We ran GGA-PBEsol on Hf2ZrTiO8 (P-42m) (ε_biax = +0.5% in the (001) plane) (remark: without LO-TO splitting) and found that its highest zone-center phonon frequency is 726 cm-1.